DFT results

| Crystal | System | Theory | Remark | Result |
|---|---|---|---|---|
| an extra Ag atom in amorphous Ru50Ta50 | relaxed from the largest voids, mean over sites | PBEsol on r²SCAN geometries | not checked against measurements; a learned potential made the glass; some hops end in hardly any well | solution energy at the transition state of the lowest-barrier hop (bulk Ag reference) 2.76 eV |
| Mg interstitial in a-Ru50Ta50 | atom relaxed after insertion at the largest voids, unweighted mean over sites | RPBE on r²SCAN geometries | not checked against measurements; a learned potential made the glass; other atoms move most in some hops | solution energy at the transition state of the lowest-barrier hop (bulk Mg reference) 2.38 eV |
| Rh interstitial in a-Ru72B28 | atom relaxed after insertion at the largest voids, unweighted mean over sites | DFT (r2SCAN) | not checked against measurements; a learned potential made the glass; other atoms move most in some hops | solution energy at the transition state of the lowest-barrier hop (bulk Rh reference) 2.30 eV |
| Ir interstitial in a-Cu50Ta50 | atom relaxed after insertion at the largest voids, unweighted mean over sites | RPBE on r²SCAN geometries | not checked against measurements; a learned potential made the glass; other atoms move most in some hops | solution energy at the transition state of the lowest-barrier hop (bulk Ir reference) 0.89 eV |
| Si interstitial in a-Ru70Ta30 | atom relaxed after insertion at the largest voids, unweighted mean over sites | DFT (r2SCAN) | not checked against measurements; a learned potential made the glass; other atoms move most in some hops | solution energy at the transition state of the lowest-barrier hop (bulk Si reference) -0.19 eV |
| Mo interstitial in a-Ni60Nb40 | atom relaxed after insertion at the largest voids, unweighted mean over sites | DFT (r2SCAN) | not checked against measurements; a learned potential made the glass; some hops end in hardly any well | solution energy at the transition state of the lowest-barrier hop (bulk Mo reference) 2.41 eV |
| Au interstitial in a-Pd78Cu6Si16 | atom relaxed after insertion at the largest voids, unweighted mean over sites | DFT (r2SCAN) | not checked against measurements; a learned potential made the glass; other atoms move most in some hops; some hops end in hardly any well | solution energy at the transition state of the lowest-barrier hop (bulk Au reference) 1.32 eV |
| an extra Cu atom in amorphous Zr61Ni39 | relaxed from the largest voids, mean over sites | PBEsol on r²SCAN geometries | not checked against measurements; a learned potential made the glass; some hops end in hardly any well | solution energy at the transition state of the lowest-barrier hop (bulk Cu reference) 0.69 eV |
| Al interstitial in a-Ru50Ti50 | atom relaxed after insertion at the largest voids, unweighted mean over sites | RPBE on r²SCAN geometries | not checked against measurements; a learned potential made the glass; other atoms move most in some hops; some hops don't start from their lowest state; the glass settled further at some sites | solution energy at the transition state of the lowest-barrier hop (bulk Al reference) 0.26 eV |
| La interstitial in a-Ru50Ta50 | atom relaxed after insertion at the largest voids, unweighted mean over sites | DFT (r2SCAN) | not checked against measurements; a learned potential made the glass; other atoms move most in some hops | solution energy at the transition state of the lowest-barrier hop (bulk La reference) 3.70 eV |
| In interstitial in a-Ru50Ta50 | atom relaxed after insertion at the largest voids, unweighted mean over sites | PBEsol on r²SCAN geometries | not checked against measurements; a learned potential made the glass; some hops don't start from their lowest state | solution energy at the transition state of the lowest-barrier hop (bulk In reference) 2.65 eV |
| Ti interstitial in a-Cu50Ta50 | atom relaxed after insertion at the largest voids, unweighted mean over sites | DFT (r2SCAN) | not checked against measurements; a learned potential made the glass; some hops end in hardly any well | solution energy at the transition state of the lowest-barrier hop (bulk Ti reference) 1.78 eV |
| Al interstitial in a-Pd80Si20 | atom relaxed after insertion at the largest voids, unweighted mean over sites | RPBE on r²SCAN geometries | not checked against measurements; a learned potential made the glass; other atoms move most in some hops | solution energy at the transition state of the lowest-barrier hop (bulk Al reference) -0.82 eV |
| Sn interstitial in a-Ru50Ta50 | atom relaxed after insertion at the largest voids, unweighted mean over sites | PBEsol on r²SCAN geometries | not checked against measurements; a learned potential made the glass; other atoms move most in some hops; some hops end in hardly any well | solution energy at the transition state of the lowest-barrier hop (bulk Sn reference) 2.12 eV |
| Cu interstitial in a-Ni60Nb40 | atom relaxed after insertion at the largest voids, unweighted mean over sites | RPBE on r²SCAN geometries | not checked against measurements; a learned potential made the glass; other atoms move most in some hops | solution energy at the transition state of the lowest-barrier hop (bulk Cu reference) 1.75 eV |